Task: estimate the GGA-PBE result for HfSnS4 (R-3m).
Answer: mean atomic volume 22.2 A^3/atom